First-principles data

Formula  Symmetry  System  Functional  Result
Al2AsP  P3m1  +2.4% shear, axes [1-100] and [0001]  PBEsol  avg. NN distance r_NN 2.393 angstrom; minimum distance from As to its nearest neighbors 2.427 angstrom; longest As bond length in the first coordination shell 2.463 angstrom
Hf2MgO5  Cmcm  -  SevenNet-l3i5 (machine-learned potential)  frequency of the lowest Γ-point optical mode (negative values denote imaginary frequencies) 63.07 1/cm
HgMg2SeTe2  P3m1  ε_biax = -1.2% in the (0001) plane  HSE06@PBE  computed bandgap energy 1.18 eV
AlO6Pb2Ta  Fm-3m  -  r²SCAN  average electron effective mass 0.28 m_0